According to r²SCAN, a neutral Te-on-Ga antisite defect (Te_Ga) in GaIn2Te2Se (No. 107) (30 atoms per supercell) has a mean outward shift of the defect site's first shell of neighbours of 0.129 Å and a largest shift of a host atom of 0.273 Å.
At the optPBE-vdW level, the (10-11) surface of Ti2Se3 (R-3c) (5.2 Å film) (remark: doubtful: it includes the strain energy of another functional's geometry) shows a surface energy of 0.53 J/m2.
According to MS-B86bl, ordered Nb3Se1.5S0.5 (No. 38) has a calculated band gap of 0.00 eV.
At the HSE06 level, the (010) surface of YLuO4 (No. 8) (9.1 Å slab) shows a mean distance to the nearest neighbour of 1.927 Å, a distance between the film's outermost nuclei of 7.378 Å and a shortest distance between two atoms of 1.438 Å.
At the PBEsol level, a thin (110)-oriented layer of PtRhMnMg (thickness of about 9 Å, with substitution of the outermost Mg by Li) shows a work function of 4.31 eV.
At the r²SCAN level, a neutral Na-on-Ba antisite (site 1 of 2) in NaBa3Ru2O9 (P-3m1) (30-atom cell) shows a mean outward shift of the defect site's first shell of neighbours of -0.004 Å and a largest shift of a host atom of 0.089 Å.
At the PBEsol level, Hf4O3N2 (C2/m) shows a calculated band gap of 0.00 eV.
At the r²SCAN level, a (100) film of Y4Ru3Ni (about 7 Å thick ({110} on the underlying cubic axes), with Pt for the outermost Ni) shows a calculated band gap of 0.00 eV.
According to r2SCAN+D3(BJ), an isolated sheet of ordered In0.5Ga0.5S0.5Se0.5 (No. 156) (4-layer) has a calculated smallest direct gap of 1.231 eV.
At the r2SCAN+D3(BJ) level, an isolated sheet of Ga6Se5S (No. 8) (2-layer) shows a cleavage energy of 0.30 J/m2.
At the r2SCAN+rVV10 level, a neutral Ge self-interstitial (Ge_i) in NiCoGe4 (No. 69) (24 atoms per supercell, pure elements as reference) shows a defect formation energy of 3.56 eV.
At the PBEsol level, PtPdIn (C2/m) shows a density of states within about 0.2 eV of the Fermi level of 0.329 states/eV per atom, a shear modulus (Hill average) of 57.09 GPa, a Young's modulus (Hill average) of 154.8 GPa, a Poisson's ratio (Hill average) of 0.356, a longitudinal speed of sound in a polycrystal of 4.243 km/s and a transverse speed of sound in a polycrystal of 2.009 km/s.